Calculated properties

Within RPBE-D3//r2SCAN+rVV10, SbEt3 adsorbed on hydroxylated α-Al2O3(0001), with 15.3 bridging OH per nm² (molecular adsorption, coverage 0.73 nm⁻²) (remark: not checked against measurements) is found to have an adsorption energy, defined as E(adsorbate/surface) − E(surface) − E(free adsorbate) of -0.75 eV.
Within B3LYP-D4/C-PCM with 12 explicit outer waters, [TiO(C2H3O2)(H2O)4]⁺(aq) (pentagonal bipyramidal, singlet, ligand bound by 2 carboxyl O; ligand, in any protonation state: acetate) is found to have an average Ti–O(carboxyl) bond length of 2.160 Å, an average Ti–O(oxo) bond length of 1.672 Å, a mean bond length ⟨Ti–O_w⟩ of 2.157 Å, a H-bond count with outer waters (solute as donor) of 8 and a H-bond count with outer waters (solute as acceptor) of 4.
Within transition-state theory on optB88-vdW//r2SCAN+rVV10, the reaction PH2(tBu) → C4H10P* + H* (by P-H scission, with the H going to the surface's O; PH2(tBu) = (tert-butyl)phosphine) on amorphous HfO2 with 6.7 OH per nm² (1.19 nm² cell, gas at 10 Pa) (remark: r2SCAN+rVV10 missed its lab check on sticking probabilities; one patch of a glass that a learned potential made; other bonds change too) is found to have an E_a(from adsorbed state, 250 °C) in the Arrhenius rate law of 1.10 eV, a log k (base 10, k in s⁻¹) for the surface reaction from the adsorbed state at 250 °C of 1.6, a log10 of the rate constant of the reverse reaction in s⁻¹ at 250 °C of 11.8 and a lg(r_f / s⁻¹) per site, reverse reaction excluded, T = 250 °C of -1.6.
Within harmonic transition-state theory on RPBE//rev-vdW-DF2, CC(CF3)O* → CF3CO* + C* on Ir(111) is found to have a log10 of the forward rate constant in s⁻¹ at 200 °C of 6.6, a log10 of the forward rate constant in s⁻¹ at 300 °C of 7.7, a log10 of the forward rate constant in s⁻¹ at 400 °C of 8.5 and a log10(k_rev/s⁻¹) at 300 °C, per site at unit coverages of 5.8.